First-principles data

## (2×1) Si(001) with H termination everywhere else, band of the umbrella of GeH3 bonded to Si (mixed with the umbrella of GeH3 bonded to Ge; one mode per cell) at the reacting site after the step Ge2H6(g) → GeH3* + GeH3* (at neighbouring atoms of two dimers in one row (bare Si and bare Ge)), 2.4 nm² supercell
rev-vdW-DF2 results
remark: the product may have lower forms
band position (harmonic approximation): 754 cm^-1